Calculated properties

crystal  symmetry  case  functional  remark  E_form [eV]
SrAlNbO5  C2/c  neutral strontium interstitial (Sr_i), 32-atom supercell, elemental reference states  HSE06 hybrid DFT  -  1.5
PtAu7  Fm-3m  neutral gold on the platinum site (Au_Pt), 32-atom cell, Au-rich growth conditions  GAM  doubtful: it includes the strain energy of another functional's geometry  0.4